GaNiV4C2 (No. 187) / r2SCAN / density of states within about 0.4 eV of the Fermi level 0.584 states/eV per atom
SbGaO2Se (No. 99) / PBEsol / volume 16.3 Å³/atom
CuY2Ca (No. 123), (1 1 0) surface plane, 7.4 Å film / r2SCAN / mean distance to the nearest neighbour 3.078 Å / distance between the film's outermost nuclei 5.455 Å / shortest distance between two atoms 2.814 Å
MoPdP2 (No. 194), neutral P interstitial, 32-atom cell, from the pure elements / PET-OMat-S (machine-learned potential) / defect formation energy 2.62 eV
WTa2 (No. 63) / r2SCAN / lattice constant a 3.247 Å / lattice constant b 13.72 Å / lattice constant c 4.637 Å / density 17.55 g/cm³ / mean distance to the nearest neighbour 2.750 Å / shortest distance between two atoms 2.737 Å
ordered InP0.375As0.625 (No. 160), neutral P on the In site (site 2 of 8), 48-atom cell / r2SCAN / mean outward shift of the defect site's first shell of neighbours -0.107 Å / largest shift of a host atom 0.127 Å
Ga3InAg3 (No. 194), (0001) surface plane, 4.7 Å film / PBEsol / surface energy 0.64 J/m2
rock-salt indium phosphide / LDA (remark: doubtful) / density of states within about 0.4 eV of the Fermi level 0.424 states/eV per atom
ZnRu2O6 (No. 136) / HSE06 (remark: doubtful: the run may have ended in a false, metastable or unconverged electronic or spin state) / density of states within about 0.4 eV of the Fermi level 0.401 states/eV per atom
Ta5CN4 (No. 187) / rev-vdW-DF2 / density of states within about 0.4 eV of the Fermi level 0.316 states/eV per atom
Zn4Cu2Y3, slab model of the (001) surface, about 8 Å thick (on the ordered crystal's own axes), with Sc for the outermost Y / PBEsol / work function 3.74 eV
PdPt7Ge3Si5 (No. 6) / TPSS / density of states within about 0.4 eV of the Fermi level 0.268 states/eV per atom
TaRh (P2/m), (001) surface, 4.5 Å film / r2SCAN / work function 4.63 eV
CaK3HP2O8 (No. 12), As substitutional on P, 1 in 8 / RS-DDH / theoretical widest gap near the Fermi level 8.738 eV / theoretical gap between filled and empty levels 8.738 eV
silicon monotelluride (No. 36), two-dimensional crystal, 3 layers / PET-OMat-S+D3(BJ) (machine-learned potential) / cleavage energy 0.45 J/m2
Pd2Sc3 (No. 127), (1 0 0) surface plane, 10.9 Å film / HSE12 / theoretical band gap 0.00 eV
Pt8Ti (No. 139), Au substitutional on Pt (next to 11 Pt and 1 Ti), 12.5% Au / HSE06 / density of states within about 0.4 eV of the Fermi level 0.602 states/eV per atom
Cr3WV2 (No. 65), (1 0 0) surface plane, 6.2 Å film / HSE06 (remark: doubtful: it includes the strain energy of another functional's geometry) / surface energy 3.63 J/m2
Hf3SnN2 (P63/mmc), neutral Sn vacancy, 36-atom cell / r2SCAN / density of states within about 0.4 eV of the Fermi level 0.339 states/eV per atom
RhTa6Zr2 (No. 71) / PBEsol / volume 17.9 Å³/atom
Fe3Co2Ni3 (P4mm), (110) surface, 6.9 Å film / HSE06 (remark: doubtful: it includes the strain energy of another functional's geometry) / surface energy 1.66 J/m2
Ca2GaAl2 (C2/m), neutral Al vacancy (4-fold site), 30-atom cell, from the pure elements / HSE06 (remark: doubtful: it includes the strain energy of another functional's geometry) / defect formation energy 1.32 eV
W3Ru3Pt2 (Pmmm), neutral Pt-on-W antisite (next to 4 Pt, 4 Ru and 4 W), 32-atom cell, from the pure elements / r2SCAN / defect formation energy -0.16 eV
CoRuTaMg (No. 216), Ir substitutional on Co, 1 in 8 / PET-OMat-S (machine-learned potential) / substitution energy -1.07 eV